Calculated properties

Crystal & Space group & Theory & Heat of formation [eV/atom] & experiment \\
\hline
Ag$_2$CdSnSe$_4$ & Pm & r2SCAN+rVV10 & -0.33 & Ag2CdSnSe4 (orthorhombic, Cmc21): formation enthalpy -300.8 kJ/mol (298 K, EMF) \\
Ca$_2$GaSnN & P2$_1$/m & r2SCAN & -0.78 & - \\
Ba3MgSb2O9 & P63/mmc & r2SCAN & -2.53 & - \\
Ba$_8$Zr$_3$Sb$_4$O$_{24}$ & P$\bar{3}$m1 & HSE06 & -2.63 & - \\